Calculated properties

We ran PBEsol on Rh₂Pt (I4/mmm) and found that its density of electronic states g(E) within roughly 0.4 eV on either side of the Fermi level is 1.506 states/eV per atom.

We ran PBEsol on the (112̄0) surface of LiBaBi (P6₃/mmc) (9.9-Å-thick slab) and found that its electron affinity (EA) is 2.6 eV.

When SbSeCl (P6₃mc) is calculated with HSE06+D3(BJ), the calculated widest band gap in the vicinity of the Fermi level is 1.360 eV and the calculated electronic gap between occupied and empty levels is 1.360 eV.

We ran PBEsol on the (0 1 0) surface of Ca₂Pt₂Cd (Immm) (11.6-Å-thick slab) and found that its density of electronic states g(E) within roughly 0.2 eV on either side of the Fermi level is 0.371 states/eV per atom.